DFT results

At the PBEsol on HSE06 geometries level, N on O's site next to Na on Zn's site in wurtzite ZnO (P63mc) (charge +2, spin 1, about C1 symmetry, nucleus: Zn with 3 O at 1.93 Å and 1 N at 2.08 Å, 2.08 Å from the atom with the most spin) (remark: the isotropic part lacks core polarization) shows an isotropic hyperfine coupling constant of ⁶⁷Zn of 11.4 MHz and an axial component (A∥ − A<sub>iso</sub>)/2 of the ⁶⁷Zn hyperfine tensor of 3.77 MHz.